ferroelectric orthorhombic hafnium oxide, defect pair of Al incorporated on the Hf sublattice and F incorporated on the O sublattice (AlHf–FO), charge -1, spin 1/2, on the O site with 3 Hf at a mean 2.10 Å, about C1 symmetry, nucleus: F with 1 Al at 1.94 Å and 2 Hf at 2.40 to 2.47 Å, part of the defect, 2.47 Å from the atom with the most spin by r2SCAN on HSE06 geometries (remark: this charge is never the stable one; the electron may be partly the host's own) → atomic spin population (Voronoi partitioning) 0.063 electrons
4H-SiC (P63mc), Cl on C's site next to Si on C's site, 4H polytype, charge +2, spin 1/2, on the hexagonal site of C and the quasi-cubic site of C, about Cs symmetry, nucleus: Si with 4 C at 1.88 to 1.92 Å and 1 Si at 2.62 Å, 2.62 Å from the atom with the most spin by HSE06 → atomic spin population (Voronoi partitioning) 0.057 electrons, p-orbital spin population in the atom's PAW sphere 0.001 electrons, atomic d spin population ρd (PAW sphere) 0.016 electrons